First-principles data

* α-quartz silicon(IV) oxide, N-Ge pair (N_O–Ge_Si), charge +1, spin 1, about C1 symmetry, nucleus: N with 1 Si at 1.81 Å and 1 Ge at 1.90 Å, part of the defect and with the most spin: r2SCAN on HSE06 geometries (remark: in a test radical the isotropic part was over 25% off the all-electron value) ¹⁴N Fermi contact hyperfine constant 54.5 MHz, ¹⁴N dipolar HFCC A_dip (A∥ = A_iso + 2A_dip) -21.6 MHz
* amorphous 2:1:2 indium-gallium-zinc oxide, In atom (bonded to 6 O; to 5 O without the defect; 2.70 Å from the defect) at interstitial H (charge +1; as a hydroxyl; nearest metals Zn at 2.5 Å, Zn at 2.5 Å, Zn at 2.5 Å, In at 2.6 Å and In at 2.7 Å): HSE06 on r2SCAN geometries (remark: such values missed their lab check, which had only other elements; a learned potential made the glass; the structure isn't a minimum in HSE06) C_Q(¹¹⁵In) 214 MHz